Computed values

We ran r²SCAN on the (112) surface of ZrPt5Si (P4/mmm) and found that its surface energy γ is 1.78 J/m2.